Pb2STe (P-1), neutral V_Pb (next to 3 S and 3 Te), 32-atom cell, chemical potentials of the pure elements / DFT (PBEsol) (remark: doubtful) / formation enthalpy 1.80 eV
La4PoTe3 (Pm-3m), neutral V_La (next to 6 Te), 32-atom cell, chemical potentials of the pure elements / LDA+SOC (remark: doubtful: it includes the strain energy of another functional's geometry) / formation enthalpy 2.02 eV
Sn2Ge2SSe7 (Pm), neutral H_i, 24-atom cell, chemical potentials of the pure elements / r2SCAN+rVV10 (remark: doubtful: it includes the strain energy of another functional's geometry) / formation enthalpy 0.14 eV
CuPt3Ca2As4 (P-4m2), neutral V_As (site 3 of 3), 30-atom cell, chemical potentials of the pure elements / PET-OMat-S (machine-learned potential) / formation enthalpy 2.13 eV
RhIrNb2 (P4/mmm), neutral H_i, 32-atom cell, chemical potentials of the pure elements / DFT (PBEsol) / formation enthalpy -0.14 eV
Bi3CuO6 (P2/m), neutral V_Cu, 40-atom cell, chemical potentials of the pure elements / DFT (r2SCAN) / formation enthalpy 3.10 eV
GaZnPd2Sr (I-4m2), neutral V_Sr, 25-atom cell, chemical potentials of the pure elements / OFR2 (remark: doubtful: it includes the strain energy of another functional's geometry) / formation enthalpy 3.60 eV
Cd2In2O5 (R3m), neutral Cd interstitial, 36-atom cell, from the pure elements / hybrid DFT (HSE06) (remark: doubtful: it includes the strain energy of another functional's geometry) / formation enthalpy 2.95 eV
Sr2Cu4GeP3 (P-4m2), neutral Ge interstitial, 40-atom cell, from the pure elements / DFT (r2SCAN) / formation enthalpy 3.46 eV
ZnKRbGe (Amm2), neutral K_i, 32-atom cell, chemical potentials of the pure elements / vdW-DF-cx (remark: doubtful: it includes the strain energy of another functional's geometry) / formation enthalpy 1.40 eV
YScInAl (F-43m), neutral Y vacancy, 32-atom cell, from the pure elements / DFT (r2SCAN) / formation enthalpy 1.01 eV
PtLa8Ge5 (I-4), neutral V_La (9-fold site), 28-atom cell, chemical potentials of the pure elements / r2SCAN+SOC (remark: doubtful: it includes the strain energy of another functional's geometry) / formation enthalpy 3.09 eV
ZnMgSr (P31m), neutral V_Mg, 27-atom cell, chemical potentials of the pure elements / DFT (r2SCAN) / formation enthalpy 0.81 eV
Mn2RuC6N6 (P-31m), neutral Ru-on-Mn antisite, 30-atom cell, from the pure elements / r2SCAN+rVV10 (remark: doubtful: it includes the strain energy of another functional's geometry) / formation enthalpy 3.41 eV
ZnIr2Hf (Fm-3m), neutral V_Ir, 32-atom cell, chemical potentials of the pure elements / MACE-MPA-0 (machine-learned potential) / formation enthalpy 1.31 eV
Al2InSc3N6 (P-3m1), neutral V_Al, 48-atom cell, chemical potentials of the pure elements / PET-OMat-S (machine-learned potential) / formation enthalpy 7.31 eV
AlPtMo6 (P-4m2), neutral Al_Pt, 32-atom cell, chemical potentials of the pure elements / SevenNet-0 (machine-learned potential) / formation enthalpy 0.06 eV
MoTa2Zr2C5 (C2/m), neutral V_Zr, 30-atom cell, chemical potentials of the pure elements / DFT (PBEsol) / formation enthalpy 6.20 eV
AlAgAu4Mg2 (R-3m), neutral Mg_Al, 32-atom cell, chemical potentials of the pure elements / DFT (r2SCAN) / formation enthalpy -0.32 eV
TiSrF5 (C2/c), neutral V_Ti, 28-atom cell, chemical potentials of the pure elements / SevenNet-l3i5 (machine-learned potential) / formation enthalpy 3.18 eV
Pd2SbTe3 (P-3), neutral Te_Pd (next to 2 Sb and 4 Te), 36-atom cell, chemical potentials of the pure elements / MS-B86bl (remark: doubtful: it includes the strain energy of another functional's geometry) / formation enthalpy 1.55 eV
Mo3WSe6Te2 (Imm2), neutral W_Te, 24-atom cell, chemical potentials of the pure elements / MS0 (remark: doubtful: it includes the strain energy of another functional's geometry) / formation enthalpy 5.14 eV
Pt4Cr (C2/m), neutral V_Cr, Cr-rich limit, 30-atom supercell / DFT (PBEsol) / formation enthalpy 2.09 eV
Cd4Mg2S3Se3 (P3m1), neutral V_Se (next to 1 Cd and 3 Mg), 48-atom cell, chemical potentials of the pure elements / hybrid DFT (HSE06) (remark: doubtful: it includes the strain energy of another functional's geometry) / formation enthalpy 3.81 eV
InSc4YN6 (P-3m1), neutral H_i, 36-atom cell, chemical potentials of the pure elements / MACE-MPA-0 (machine-learned potential) / formation enthalpy 0.51 eV
PdGa4Al (I4/mcm), neutral Ga-on-Pd antisite, 24-atom cell, from the pure elements / hybrid DFT (HSE06) (remark: doubtful: it includes the strain energy of another functional's geometry) / formation enthalpy 3.06 eV
Sc5SbBi4 (Immm), neutral Cu_i, 30-atom cell, chemical potentials of the pure elements / DFT (PBEsol) / formation enthalpy 0.33 eV
RuNb3 (Fm-3m), neutral C_i, 32-atom cell, chemical potentials of the pure elements / hybrid DFT (HSE06) (remark: doubtful: it includes the strain energy of another functional's geometry) / formation enthalpy 0.27 eV
TiAu3NaTe4 (P-43m), neutral V_Ti, 36-atom cell, chemical potentials of the pure elements / optB88-vdW (remark: doubtful: it includes the strain energy of another functional's geometry) / formation enthalpy 3.63 eV
Pd3Bi (Pmma), neutral Pd vacancy (site 3 of 4), 32-atom cell, Bi-rich / hybrid DFT (HSE06) (remark: doubtful: it includes the strain energy of another functional's geometry) / formation enthalpy 0.37 eV
AuPdCs2O4 (Amm2), neutral V_Pd, 32-atom cell, chemical potentials of the pure elements / DFT (r2SCAN) / formation enthalpy 4.05 eV
InAlScYN4 (P2/m), neutral V_Sc, 32-atom cell, chemical potentials of the pure elements / DFT (r2SCAN) / formation enthalpy 9.11 eV